With PBE+D3, we obtain for GeSi3C6 (Cm, No. 8) (-1.2% (010) biaxial strain) a density of states within about 0.2 eV of the Fermi level of 0.078 states/eV per atom.

Calculations on TiTaAl2 (P4/mmm, No. 123) with DFT-PBE yield a density of states within about 0.2 eV of the Fermi level of 0.652 states/eV per atom, a Drude plasma energy (mean over directions) of 5.078 eV, a Drude plasma energy (in the basal plane) of 5.046 eV, a Drude plasma energy (along c) of 5.142 eV, a resistivity times mean free path, ρλ (mean over directions) of 10.17 10⁻¹⁶ Ω m² and a resistivity times mean free path, ρλ (in the basal plane) of 9.847 10⁻¹⁶ Ω m².

Calculations on L11 CoPt with DFT-PBE yield a density of states within about 0.2 eV of the Fermi level of 1.010 states/eV per atom, a mean Fermi velocity of 4.060 10⁵ m/s, a spin polarisation near the Fermi level of -63.40 % and a largest spin moment on one atom of 1.878 μB. Experimentally, CoPt (CuAuI type, P4/mmm) has an ordered moment of 1.6 μB (for Co, atomically ordered).

Calculations on CsCl-type MnV with DFT-r2SCAN yield a density of states within about 0.2 eV of the Fermi level of 0.264 states/eV per atom and a mean Fermi velocity of 5.958 10⁵ m/s.

With DFT-PBE, we obtain for ZrTaGe2 (Pmmm) a density of states within about 0.2 eV of the Fermi level of 0.519 states/eV per atom, a shear modulus (Hill average) of 59.31 GPa, a Young's modulus (Hill average) of 154.9 GPa, a Poisson's ratio (Hill average) of 0.306, a longitudinal speed of sound in a polycrystal of 4.714 km/s and a transverse speed of sound in a polycrystal of 2.491 km/s.

Calculations on BaYAgCuO5 (P4mm, No. 99) (-0.5% (001) biaxial strain) with DFT-PBE (remark: doubtful) yield a density of states within about 0.2 eV of the Fermi level of 0.450 states/eV per atom.

Calculations on Pd4Ni2Ge3 (Amm2, No. 38) with DFT (LDA) yield a density of states within about 0.2 eV of the Fermi level of 0.350 states/eV per atom.

Calculations on WMo (Cmmm, No. 65) with r2SCAN+SOC yield a density of states within about 0.2 eV of the Fermi level of 0.459 states/eV per atom.

Calculations on PdNi (Pm-3m, No. 221) with DFT-PBEsol yield a density of states within about 0.2 eV of the Fermi level of 1.522 states/eV per atom, a mean Fermi velocity of 2.777 10⁵ m/s, a spin polarisation near the Fermi level of -64.51 % and a largest spin moment on one atom of 0.817 μB.

With DFT-PBE, we obtain for Sn2CTe2 (I4/mmm, No. 139) a density of states within about 0.2 eV of the Fermi level of 0.385 states/eV per atom.

Calculations on PtCu6 (R-3m) (-3% biaxial strain in the (0001) plane) with r2SCAN+rVV10 yield a density of states within about 0.2 eV of the Fermi level of 0.303 states/eV per atom.

With DFT-PBEsol, we obtain for Sr2ZrRuO6 (P4/mmm, No. 123) (under uniaxial strain of -1% in the [001] direction) (remark: doubtful) a density of states within about 0.2 eV of the Fermi level of 0.417 states/eV per atom, a largest spin moment on one atom of 0.264 μB and an energy relative to the unstrained cell of 1.275 meV/atom.

With DFT (LDA), we obtain for LiCaAlP2 (Pmmm) a density of states within about 0.2 eV of the Fermi level of 0.453 states/eV per atom.

With DFT-PBE, we obtain for PtPdNi2Ge4 (Pm, No. 6) (under uniaxial strain of -1% in the [001] direction) a density of states within about 0.2 eV of the Fermi level of 0.298 states/eV per atom, an energy relative to the unstrained cell of 0.543 meV/atom and a uniaxial stress, positive in tension of -1.138 GPa.

With DFT-r2SCAN, we obtain for Ti3Se4Te2 (P-3m1) (on the lattice of Ti3S4Te2) a density of states within about 0.2 eV of the Fermi level of 0.354 states/eV per atom.

With DFT-PBE, we obtain for HfNb2CN2 (Imm2, No. 44) (under uniaxial strain of -1.2% in the [010] direction) a density of states within about 0.2 eV of the Fermi level of 0.297 states/eV per atom.